Simulation summary

crystal, symmetry, method, result
AgMnPdO₄, "Imma, No. 74", r²SCAN + spin-orbit coupling, "orbital moments (spins along c, Mn) -0.019 μB; orbital moments (spins along b, Mn) -0.001 μB"
Zr₂V₃Fe, "P6₃/mmc, No. 194", r²SCAN + spin-orbit coupling, "orbital moments (spins along c, Fe) 0.040 μB; orbital moments (spins along a, V) -0.025 μB; orbital moments (spins along a, Fe) 0.037 μB"
MnNi₅, "Cmmm, No. 65", r²SCAN + spin-orbit coupling, "orbital moments (spins along c, Mn) 0.015 μB; orbital moments (spins along b, Mn) 0.014 μB"
Fe2ZrGe, Fm-3m, r²SCAN + spin-orbit coupling, "orbital moments (spins along a, Fe) 0.054 μB"